Crystal	Symmetry	Case	Theory	Remark	Result	experiment
Bi$_{2}$CdPt$_{2}$Th	I$\bar{4}$2d	-	r2SCAN+rVV10	-	bulk modulus K 99 GPa	-
Bi$_{2}$Ir$_{2}$O$_{7}$(100) slab	Fd$\bar{3}$m	-	DFT-r2SCAN	-	workfunction 4.74 eV	-
MgNa$_{2}$Sn	P6$_{3}$/mmc	temperature: 600, bands: hse06, carriers: holes, doping: 19	perturbation theory (r2SCAN)	-	ε$_{∞}$ used in AMSET 14.9	-
NiZnGa2	P42/mnm	-	DFT-r2SCAN	-	intermediate-to-maximum principal plasma frequency ratio 0.68; integrated solar absorptance A$_{sol}$ of an optically flat surface 38 %; visible light transmission (VLT) at 10 nm film thickness 16 %; localised surface plasmon Q factor (−ε$_{1}$/ε$_{2}$) for 532 nm light 0.29; reflectance at 532 nm 61 %; 532 nm reflectivity contrast between light polarizations 5 points	-
LuHfN2	R-3m	-	DFT-r2SCAN	-	resistivity ρ at 300 K 11.7 μΩ·cm	-
CrGeMoO6	P42nm	temperature: 300	r2SCAN+U	without scattering by spins	maximum directional κ$_{L}$ at room temperature from the r2SCAN+U phonon Boltzmann transport equation 25.75 W/(m·K); average κ$_{L}$ at room temperature without isotope scattering (r2SCAN+U, phonon BTE) 25.65 W/(m·K); κ$_{ph}$,a (300 K, r2SCAN+U BTE) 24.41 W/(m·K); lattice contribution to the thermal conductivity along b at room temperature (Peierls–Boltzmann equation, r2SCAN with a Hubbard U correction) 24.41 W/(m·K); κ$_{L}$ along c at room temperature (r2SCAN+U, phonon BTE) 25.75 W/(m·K)	-
AlCaHSi	P3m1	-	DFT-r2SCAN	-	atomic volume 17.4 A^3/atom	-
Cs$_{3}$KN$_{6}$Re$_{2}$	C2/m	-	DFT-r2SCAN	-	ρ 5.40 g cm⁻³; E$_{hull}$ (compound itself excluded from the hull) 6 meV per atom; cohesive energy (E$_{coh}$) 4.37 eV atom⁻¹	-
CdMg$_{4}$S$_{5}$	Cmc2$_{1}$	-	DFT-r2SCAN	-	rigidity modulus 20 GPa; modulus of elasticity 54 GPa	-
HgSSeTa	Pc	-	r2SCAN+rVV10	-	largest site-resolved magnetic moment 0.21 μB; net magnetization 0.00 T; magnitude of the spin polarization at the Fermi level 0.00 %; lowest energy among non-FM spin configurations, referenced to FM -12 meV per magnetic atom	-
AlBr$_{3}$H$_{2}$S	Pmn2$_{1}$	-	r2SCAN+rVV10	-	net magnetization 0.00 μB per atom	-
beta-GeSe2	P21/c	-	HSE06+D3	-	net magnetization 0.00 μB per atom	-
As$_{2}$HfS$_{2}$(0001) slab	P$\bar{3}$m1	-	r2SCAN+rVV10	-	surface energy per unit area 0.15 J m⁻²	-
F$_{2}$H$_{4}$MgSr$_{2}$	I4/mmm	-	a fit to the RPA's screening (on r2SCAN's bands)	-	screening parameter 1.25 Å⁻¹	-
2H-MoTe2	P63/mmc	-	HSE06, on the structure from r2SCAN+D4	-	HSE06 electronic dielectric constant 14.75	electronic permittivity 8.4 (2H, along c, from reflectance at 1.6 um, at liquid-nitrogen temperature)
gamma-NOTa(110) slab	-	-	DFT-r2SCAN	-	surface energy per unit area 1.00 J m⁻²	-